At the HSE level, BaLa12Mn3Al4S28 (space group P3) shows a calculated electronic band gap of 2.90 eV.
At the r2SCAN+rVV10 level, CsGe₂Nb₈Te₈ (space group P422) shows a mean atomic volume of 27.7 A^3/atom.
At the r²SCAN level, a neutral V_O center in TaAlCd₂O₆ (space group R3̄) shows a vacancy-induced change in total magnetic moment of 0.00 μB.
According to r²SCAN, SrTeO₄ (space group Pbcn) has an area-weighted mean surface energy from the Wulff construction of 0.70 J/m², a fractional area of the dominant set of symmetry-equivalent faces on the Wulff polyhedron of 38 %, a degree of flatness of the equilibrium particle shape of 1.15, an elongation of the equilibrium crystal shape of 1.02, a degree of sphericity of the equilibrium crystal habit of 0.92 and an E_f of a 5 nm nanoparticle of -1.875 eV/atom.
At the r²SCAN level, Cu₂₁IrRh₆Mg₁₄ (space group P1̄) shows a calculated electronic band gap of 0.00 eV.
According to r²SCAN, the (110) surface of Cu2NiSiTe4 (space group I-42m) has a surface energy per unit area of 0.38 J/m².
According to r2SCAN+rVV10, As2TeSe2 (space group Pnma) has a mean atomic volume of 26.4 A^3/atom.
At the r²SCAN level, Ga₂Mg₂BaN₄ (space group P4/m) shows a mean atomic volume of 13.4 A^3/atom.
At the r2SCAN0 level, ErAlO3 (space group Pnma) (remark: 4f moments left out) shows a magnetic moment per atom of 0.00 μB per atom.
According to r²SCAN, Ni₃Hf₃Sb₄ (space group I4̄3d) has a density of 10.76 g/cc, an E_compound − E_competing phases of 47 meV atom⁻¹ and a cohesive energy of the solid of 4.93 eV/atom.
At the B3LYP level, Zn₈Cu₁₆LaGe₇S₃₁Br (space group Cm) shows a density of 4.14 g/cc and an E_compound − E_competing phases of 38 meV atom⁻¹.
According to r2SCAN+U, Tm2Ni2O7 (space group Fd-3m) has a ΔEf of -2.30 eV/atom.
At the r2SCAN+rVV10 level, WCuRbCs₂SeS₄ (space group P2₁/m) shows a ΔEf of -1.05 eV/atom.
At the r²SCAN level, IrSe₂ (space group Pa3̄) shows a magnetic moment per atom of 0.00 μB per atom.
At the G0W0 from r2SCAN level, GaGeH3CO3 (space group R-3) shows a one-shot GW band gap of 6.80 eV.
At the OFR2 level, a Hᵢ center in TiHf₂MgN₄ (space group P4/mmm) (remark: in a cell of 16 atoms) shows an Eb of one added H atom of -1.72 eV and a ΔV on adding one H atom of 3.2 Å³.
According to HSE06, as a correction to r2SCAN, a (100)-oriented surface of SnZrSr₂Si₂O₁₀ (space group P2₁/c) has a depth of the HSE06 conduction band minimum below the vacuum level of 1.59 eV and an ionisation potential at the HSE06 level of 7.53 eV.
According to r²SCAN, Ta₂C (space group P3m1) has a ΔEf of -0.66 eV/atom. In experiments on Ta2C (P-3m1), the formation enthalpy is -51 kcal/mol (298 K).
According to r2SCANh, Cu15In8Al8RhS32 (space group P2) has a ΔEf of -0.83 eV/atom.
At the r²SCAN level, Ta₄Ru₄La₃Sr₅O₂₄ (space group P1) shows a ΔEf of -2.84 eV/atom.
According to r2SCAN+rVV10, Ga₆CuCa (space group P4/mmm) has a density of 6.01 g/cc, an E_compound − E_competing phases of -9 meV atom⁻¹, a cohesive energy of the solid of 3.38 eV/atom and a density of states at the Fermi level of 0.21 per eV per atom.
At the r²SCAN level, a (111)-oriented surface of InCuPtNi (space group Pmmm) (no spin) shows a surface energy per unit area of 1.35 J/m².
At the r2SCAN+rVV10 level, Cs4Te3Se (space group P2/m) shows a B0 of 16 GPa.
According to r²SCAN, LiRhTe2 (space group R-3m) has a mean atomic volume of 23.1 A^3/atom.